Calculated properties

Calculations on Fr2AuAs (space group Cmcm, No. 63) with r²SCAN+rVV10 yield an electron effective mass along the b axis of 0.29 m_e, an effective mass of electrons along the crystallographic a axis of 0.45 m_e and an electron effective mass me* along the c direction of 0.47 m_e. With r²SCAN+rVV10, we obtain for Cs4HTeI (space group I4mm, No. 107) an ab-plane effective electron mass of 0.36 m_e and an electron effective mass me* along the c direction of 0.70 m_e. With r²SCAN+rVV10, we obtain for LiH2SI (space group Pmma) an electron effective mass me* along the c direction of 0.25 m_e, an electron effective mass along the b axis of 0.65 m_e and an effective mass of electrons along the crystallographic a axis of 1.8 m_e. With r²SCAN+U, we obtain for KCr(CO3)2 (space group R-3) an ab-plane effective electron mass of 2.8 m_e.